Calculated properties

| Formula | Space group | System | Theory | Remark | Result |
|---|---|---|---|---|---|
| tetragonal HfSiO₄ | I4₁/amd, no. 141 | Hᵢ-La_Hf, charge +2, spin 1, about C1 symmetry, nucleus: H with 1 O at 0.99 Å and 1 La at 2.65 Å, part of the defect, 6.68 Å from the atom with the most spin | HSE06 | the defect's images may have set the spin's place | isotropic ¹H hyperfine coupling a -0.03 MHz; axial ¹H hyperfine coupling b (A∥ = a + 2b) 0.17 MHz; net spin on the atom (in its Voronoi cell) 0.000 electrons |
| AlN | - | Hᵢ-Ca_Al, charge -1, spin 1/2, about Cs symmetry, nucleus: H with 3 Al at 2.00 to 2.10 Å, 4 N at 2.13 to 2.29 Å and 1 Ca at 2.27 Å, part of the defect and with the most spin | HSE06 | this charge is never the stable one | isotropic ¹H hyperfine coupling a 1066 MHz; axial ¹H hyperfine coupling b (A∥ = a + 2b) 2.42 MHz; net spin on the atom (in its Voronoi cell) 0.507 electrons; net s spin on the atom (in its PAW sphere) 0.279 electrons; net p spin on the atom (in its PAW sphere) 0.001 electrons |